{"formula": "SiGe", "sg": "P-3m1", "case": "+1.2% biaxial strain in the (0001) plane", "xc": "GGA-PBEsol", "lowest q = 0 optical phonon frequency ν_opt (minus sign if imaginary) [cm-1]": 47.39}